Within DFT (PBEsol), CaPb2Zr3O9 [Amm2] (+2% uniaxial strain along [010]) is found to have a longest distance from Pb to its first shell of neighbours of 2.324 Å and a mean transverse strain of -0.647 %.